Formula, Symmetry, Case, Functional, Remark, Electron band mass [m_0], measured
BeCd3Se2Te2, Pmm2, -, AM05, -, 0.09, -
B1 CaO, -, -, GLLB-SC, -, 0.63, "CaO (phase not stated): electron mass 0.5 m_e (700 K, Hall mobility)"
C2H12Ga2N2, "P21/c, #14", P = 8 GPa, rVV10, -, 1.22, -
cubic KNbO3, -, P = 16 GPa, PBEsol, -, 0.36, -
C6Al2Cl10N2S4, "P-1, #2", P = 1.5 GPa, rVV10, doubtful, 1.72, -
Rb2KAu3Bi2, R-3m, -, WC, -, 0.31, -
Li6Pb4TaNbN8, C2, -, rMGGAC, -, 0.61, -
Pb2CdBeS4, P3m1, on the lattice of Pb2CdBeSe4, PBEsol, -, 0.93, -